Simulation summary

crystal & symmetry & case & functional & computed smallest direct gap [eV] \\
\hline
CaTiF6 & Fm-3m & +2% uniaxial strain along [110] & N12 & 4.619 \\
F6 Ge1 Li1 Rb1 & P312, #149 & - & GW (G0W0 from PBEsol) & 10.95 \\
As1 Li2 P1 Zn2 & Cm, #8 & - & EV93 & 1.319 \\
Al1 N4 Sc3 & I4/mmm, #139 & at 2.5 GPa & HSE06 & 1.383 \\